Simulation summary

orthorhombic WVN2 (Pmm2, no. 25)
functional: DFT (PBEsol)
remark: without LO-TO splitting
highest phonon wavenumber at q = 0 (without LO–TO splitting): 653 cm⁻¹

tetragonal InPO4 (I41/amd, no. 141)
functional: SevenNet-0+D3(BJ) (machine-learned potential)
remark: without LO-TO splitting
highest phonon wavenumber at q = 0 (without LO–TO splitting): 1014 cm⁻¹

orthorhombic CdBeO2 (Pmc21, no. 26)
functional: DFT (PBEsol)
remark: without LO-TO splitting
highest phonon wavenumber at q = 0 (without LO–TO splitting): 786 cm⁻¹

cubic RuMn4Ta (F-43m, no. 216)
functional: MACE-MPA-0 (machine-learned potential)
remark: without LO-TO splitting
highest phonon wavenumber at q = 0 (without LO–TO splitting): 153 cm⁻¹

orthorhombic GaSc2Y2N5 (Immm, no. 71)
functional: DFT (PBEsol)
remark: without LO-TO splitting
highest phonon wavenumber at q = 0 (without LO–TO splitting): 643 cm⁻¹

tetragonal VZrAs (I4/mmm, no. 139)
functional: r2SCAN meta-GGA
remark: without LO-TO splitting
highest phonon wavenumber at q = 0 (without LO–TO splitting): 303 cm⁻¹

monoclinic Nb3Li2NaO6 (Cm, no. 8)
functional: DFT (PBEsol)
remark: without LO-TO splitting
highest phonon wavenumber at q = 0 (without LO–TO splitting): 636 cm⁻¹

tetragonal Pd3Mg2Ca (P4/mmm, no. 123), at the lattice parameters of CaMg2Ag3
functional: MACE-MPA-0 (machine-learned potential)
remark: without LO-TO splitting
highest phonon wavenumber at q = 0 (without LO–TO splitting): 209 cm⁻¹

rhombohedral RhAu2CsCl6 (R-3, no. 148), 6 GPa
functional: DFT (PBEsol)
remark: without LO-TO splitting
highest phonon wavenumber at q = 0 (without LO–TO splitting): 382 cm⁻¹

monoclinic Au5YBa2S6 (C2/m, no. 12)
functional: PET-MAD-S 1.6 (machine-learned potential)
remark: without LO-TO splitting
highest phonon wavenumber at q = 0 (without LO–TO splitting): 331 cm⁻¹

monoclinic Tl2Fr2I3Br (Pm, no. 6)
functional: r2SCAN meta-GGA
remark: without LO-TO splitting
highest phonon wavenumber at q = 0 (without LO–TO splitting): 72 cm⁻¹

hexagonal CdBaOSe (P63mc, no. 186), +1.5% equibiaxial strain in (0001)
functional: DFT (PBEsol)
remark: without LO-TO splitting
highest phonon wavenumber at q = 0 (without LO–TO splitting): 495 cm⁻¹